Simulation summary

crystal; case; functional; frequency ν of the softest of the three localized F modes with the host held fixed [1/cm]; F vibrational frequency (second highest of three modes, frozen lattice) [1/cm]; largest of the three fluorine vibration frequencies in the rigid-lattice approximation [1/cm]
atomic F on the Si-terminated ZrSi2(021) surface; axes c < a < b, the most weakly bound atom of an adsorbed layer of 9.8 F atoms/nm² (6 per cell), with the others left on the surface, most stable site; rev-vdW-DF2; 150; 190; 479